1. gaseous ZnEt(OEt), name: ethoxo(ethyl)zinc: ωB97M-V//ωB97X-D3(BJ) contribution of oxygen 2p atomic orbitals to the molecular orbital that loses an electron on vertical ionization 75 %, contribution of hydrogen 1s atomic orbitals to the molecular orbital that loses an electron on vertical ionization 16 %, contribution of carbon 2p atomic orbitals to the molecular orbital that loses an electron on vertical ionization 5 %, rms radius of the hole orbital for vertical ionization 1.4 Å
2. gaseous CF3CHO, name: trifluoroacetaldehyde: ωB97M-V//ωB97X-D3(BJ) contribution of oxygen 2p atomic orbitals to the molecular orbital that loses an electron on vertical ionization 67 %, contribution of hydrogen 1s atomic orbitals to the molecular orbital that loses an electron on vertical ionization 11 %, contribution of carbon 2p atomic orbitals to the molecular orbital that loses an electron on vertical ionization 9 %, contribution of fluorine 2p atomic orbitals to the molecular orbital that loses an electron on vertical ionization 8 %, rms radius of the hole orbital for vertical ionization 1.4 Å